Computed values

Q: What does ωB97M-V//r2SCAN+rVV10 give for the reaction [C2H2N3]* + MoO2Cl2 → Cl* + [C2H2N3]MoO2Cl at a full inhibitor layer of 1,2,4-triazole (bound by triazole + OH* → C2H2N3* + H2O; 3.4 per nm²), less one molecule per cell, on amorphous SiO2 with 4.1 OH per nm² (1.45 nm² cell) (remark: not checked against measurements; one patch of a glass that a learned potential made; the slab has a lower form)?
A: The ΔE‡ relative to the separated reactants is -0.02 eV, the E_TS − E_IS, with the adsorbed state as initial state (IS) is 1.13 eV and the energy of the separated products relative to the separated reactants is 0.51 eV.